DFT results

formula	system	functional	remark	result
cubic zinc-blende ZnS with 50% of the cations substituted by Cd	fully relaxed, single Zn24Cd24S48 SQS	r²SCAN+rVV10	not checked against measurements	total energy difference with respect to the wurtzite phase -3.0 meV per formula unit
a-InGaZnO (In:Ga:Zn = 2:3:1)	11 non-hydroxyl O atoms (those within 4 Å of the defect) at interstitial H (charge -1; as a hydroxyl; nearest metals Ga at 2.1 Å, Ga at 2.3 Å, In at 2.4 Å, Zn at 2.7 Å and Zn at 3.2 Å)	DFT-r2SCAN	not checked against measurements; a learned potential made the glass; the structure isn't a minimum in HSE06; metals trap two of the electrons, and in HSE06 such forms are almost never as stable as charge +1; without the cell's charged background, about 0.2 eV higher per unit of positive charge	average initial-state O 1s core-level binding energy shift relative to the same atoms in the defect-free structure -0.03 eV
amorphous indium gallium oxide with an atomic In:Ga ratio of 2:1	O atom (bonded to 2 In and 1 Ga; to 3 In and 1 Ga without the defect; 2.30 Å from the defect) at an O vacancy (charge 0; the missing O was bonded to 4 In; nearest metals In at 1.8 Å, In at 2.1 Å, In at 2.3 Å, In at 2.7 Å and Ga at 3.7 Å)	DFT-r2SCAN	not checked against measurements; a learned potential made the glass; with the core hole its sign may differ	initial-state ΔBE(O 1s) vs. the O mean in the defect-free film 0.26 eV; O 1s binding energy shift in the initial-state approximation, relative to the same atom without the defect 0.01 eV
H-covered Ge(001)-2×1	reaction GeCl2(g) + H* → GeHCl2* (insertion in a surface bond) at a surface Sn atom next to Ge, 2.56 nm² cell	transition-state theory on r²SCAN+rVV10	not checked against measurements	log₁₀ of the rate of crossing the barrier from the gas, per free site, in s⁻¹, at p = 1 Torr and T = 300 °C -0.8; log₁₀ of the rate of crossing the barrier from the gas, per free site, in s⁻¹, at p = 1 Torr and T = 400 °C -0.5; log₁₀ of the rate of crossing the barrier from the gas, per free site, in s⁻¹, at p = 1 Torr and T = 500 °C -0.2; log10 of the rate coefficient in s⁻¹ for crossing the barrier out of the adsorbed state at 300 °C 4.1; log10 of the rate coefficient in s⁻¹ for crossing the barrier out of the adsorbed state at 400 °C 5.4; log10 of the rate coefficient in s⁻¹ for crossing the barrier out of the adsorbed state at 500 °C 6.3